r2SCAN+rVV10 predicts that Fr2AgTaS4 in Fddd, No. 70 has an E_f of -1.22 eV/atom.
r2SCAN+rVV10 gives K2NaCuCl6 in Fm-3m, No. 225 an E_f of -1.58 eV/atom.